Within OFR2, Co13Sn3 (Pm-3m, no. 221) is found to have a net magnetization of 1.25 μB per atom.